Calculated properties

Crystal; System; Method; Remark; Result
free-standing HfO₂ slab (parent phase: non-polar orthorhombic Pbcn, orientation: (111), cation layers: 5); 4 adsorbed H₂O per face per 48 Å² surface unit cell, indices based on a 4.9 × 5.7 × 5.2 Å unit cell; LDA on r2SCAN+rVV10 geometries; not checked against measurements; "ΔE vs. bulk m-phase (P21/c) and free H₂O at 0 K -30.4 meV per cation; parent-crystal ΔE vs. bulk monoclinic (P21/c) 184.9 meV per cation"
unsupported (112) nanosheet comprising 8 cationic layers of t-Hf₀.₅Zr₀.₅O₂ (P42/nmc); indices based on a 3.6 × 3.6 × 5.2 Å unit cell, layered Hf/Zr ordering, 1 adsorbed H₂O per face, 37 Å² surface cell; one-shot HSE06 on r2SCAN+rVV10 orbitals and geometries; "not checked against measurements; it may have no barrier to the lower form; only metastable"; ΔE vs. bulk m-phase (P21/c) and free H₂O at 0 K 290.4 meV per cation
unsupported 6-cation-layer ZrO₂ (010) slab cleaved from the monoclinic P21/c phase; surface loading of 4 H₂O for every 27 Å² of each face; LDA on r2SCAN+rVV10 geometries; not checked against measurements; ΔE vs. bulk m-phase (P21/c) and free H₂O at 0 K -498.1 meV per cation